InGa2NAs2 [P3m1] was studied in GGA-PBE, where its electronic density of states near the Fermi level (within about 0.2 eV) equals 0.159 states/eV per atom, its Voigt–Reuss–Hill shear modulus equals 15.68 GPa, its polycrystalline Young's modulus (Hill) equals 43.52 GPa, its elastic modulus C11 equals 75.63 GPa, its elastic modulus C12 equals 66.37 GPa and its elastic modulus C13 equals 40.58 GPa.

Within PBE+D3(BJ), monoclinic Bi5SbSe4Te5 [Cm] ((001) biaxial strain, ε = +2.4%) is found to have an atomic volume of 31.5 Å³ per atom.